With DFT-r2SCAN, we obtain for Al on Sc's site next to interstitial H in cubic Sc2O3 (space group Ia-3) (charge +1, on the Sc site with 6 O at 2.12 Å, atom: Sc with 6 O at 2.06 to 2.24 Å and 1 H at 2.18 Å, 2.2 Å from the defect) a Bader charge of Sc (ground state) of 2.05 e and a change in the Bader charge of Sc (from the perfect crystal) of -0.02 e.
With RPBE//rev-vdW-DF2, we obtain for the reaction 1/2 [RhCl(CO)2]2(g) + 1/10 Si2H6(g) → Rh(s) + 1/5 SiCl2(g) + 2 CO(g) + 3/5 HCl(g) (remark: this method missed its lab check, putting depositions too far uphill) a reaction free energy with each gas at 1 bar (200 °C) of 0.08 eV and a reaction free energy with each gas at 1 bar (300 °C) of -0.23 eV.
Calculations on boron arsenide (BAs) (space group F-43m) (in compression along [110], other stresses relaxed) with DFT-r2SCAN (remark: on a coarse k-mesh that may miss the band edges) yield a band gap (at r2SCAN's highest stress) of 0.00 eV.
Calculations on the gas-phase reaction of cobalt acetylacetonate, Co(acac)2, with CH3 to form Co(CH3C(O)CHC(CH2)O)(acac) and CH4 (acac: acetylacetonate) with ωB97X-D3(BJ) yield an activation entropy at 298 K and 1 bar (from separated reactants, quintet path) of -122.0 J/(mol K) and a zero-point contribution to the activation enthalpy (from separated reactants, quintet path) of -2.4 kJ/mol.
With HSE06 on r2SCAN geometries, we obtain for an extra Ni atom in amorphous SrTiO3 (Fermi level at mid-gap) (remark: not checked against measurements; a learned potential made the glass) a most stable charge state of 2 e.
With rev-vdW-DF2, we obtain for the step Al(C2H5)3Cl* + ZrCl3* → Al(C2H5)2Cl* + Zr(C2H5)Cl3* on ZrAl3(110) (D0_23 structure, Al-terminated) (remark: this method missed its lab check; the saddle is only one stage's, and another may be higher; DFT didn't follow the whole path) an activation barrier from the separately adsorbed reactants of 0.32 eV.
Calculations on the reactant adduct in the vapor-phase ligand-exchange step MoO2(CH3)Cl + Al(CH3)3 → MoO2(CH3)2 + Al(CH3)2Cl (singlet) with ωB97X-D3(BJ) yield an entropy at 298 K and 1 bar relative to the separated reactants of -195.4 J/(mol K), a O-Al distance (additional bond between the two reactants) of 1.80 Å, a O-Al Mayer bond order (additional bond between the two reactants) of 0.76 and a total Hirshfeld charge on the first reactant's atoms of -0.13 e.
With DFT-r2SCAN, we obtain for ZnO in the flat-layer P6_3/mmc-type hexagonal structure (planarity imposed), cation sites 12.5% occupied by Ga and 6.25% vacant for charge neutrality (stress-free, one quasi-random Zn39Ga6O48 cell) (remark: the same calculation in HSE06 missed its lab check) a calculated band gap (counting any defect levels) of 1.53 eV.
With RPBE//rev-vdW-DF2, we obtain for the reaction Ni(EtCp)2* → Ni(cyclo[C(CHCH3)CHCHCHCH])(EtCp)* + H* on Al/Ni-terminated NiAl(110) precovered with 2.4 (EtCp) per nm² (1.64 nm² cell) (remark: the barrier may be too high, as the path starts above the reactants' lowest state; the layer rearranges into a higher form than its reference, and a lower one may exist; the search may have missed a lower arrangement of the layer) an energy of the transition state relative to the gas-phase reactant of 3.39 eV and an energy of the transition state less that on the clean surface, both relative to the gas of 1.99 eV.
Calculations on Be on B's site next to O on N's site in BN (space group F-43m) (charge 0, atom: Be with 3 N at 1.63 Å and 1 O at 1.70 Å, part of the defect) with DFT-r2SCAN yield a Bader charge of Be (ground state) of 1.67 e.
With binary-encounter-Bethe (BEB) theory on G0W0 levels//ωB97X-D3(BJ), we obtain for gaseous WOBr (name: bromooxotungsten) (remark: not checked against measurements) a peak total electron-impact ionization cross section of 11.0 Å² and an electron energy at the peak of the ionization cross section of 69 eV.
With HISS, we obtain for an arsenic substitutional on aluminum in 2H-aluminum nitride (net spin 1 μB at charge +1 and 0 μB at charge 0) (remark: one charge is never the lowest (negative U); such values missed their lab check) a vertical emission energy if radiative (electron capture at charge +1) of 1.66 eV, a vertical photoionization energy (electron release from charge 0) of 4.80 eV, a vertical emission energy if radiative (hole capture at charge 0) of 1.82 eV and a vertical photoionization energy (hole release from charge +1) of 4.95 eV.